Computed values

According to HSE06 + transition-state theory with a kT/h prefactor, a regular O atom near the interface of SiO2 on 4H-SiC(1-100) (2.0 Å into the amorphous SiO2 from interface 1, total charge +1, reaction: among the atoms of H in a bond of the channel, a step that breaks C-H and forms O-H) (remark: one path at one site in one model; a more direct path may be much lower; not checked against measurements) has an order of magnitude, log10(k/s⁻¹), of the forward rate with zero-point vibrational energy correction at 125 °C of -6.9 and an order of magnitude, log10(k/s⁻¹), of the forward rate with zero-point vibrational energy correction at 400 °C of 1.4. At the RPBE + transition-state theory with a kT/h prefactor level, an interfacial Ge dangling bond (Si₂Ge back-bonds) at SiO$_{2}$ on unstrained Si$_{0.75}$Ge$_{0.25}$(001) (0.9 Å into the Si0.75Ge0.25 from interface 1, total charge 0, reaction: Ge• + HF → Ge-F + H) (remark: one path at one site in one model; the released atom ends up bonded, not free; not checked against measurements) shows an order of magnitude, log10(k/s⁻¹), of the forward rate with zero-point vibrational energy correction at 125 °C of -0.2 and an order of magnitude, log10(k/s⁻¹), of the forward rate with zero-point vibrational energy correction at 400 °C of 5.4. According to HISS + transition-state theory with a kT/h prefactor, a Si dangling bond backed by two O and one Si near the SiO$_{2}$/Si(110) interface (1.4 Å into the amorphous SiO2 from interface 1, total charge 0, reaction: among the atoms of Si• + H2S, a step that breaks S-H and forms Si-H) (remark: one path at one site in one model; a more direct path may be much lower; the reactants have a lower arrangement; not checked against measurements) has an order of magnitude, log10(k/s⁻¹), of the forward rate with zero-point vibrational energy correction at 125 °C of 10.6 and an order of magnitude, log10(k/s⁻¹), of the forward rate with zero-point vibrational energy correction at 400 °C of 11.8.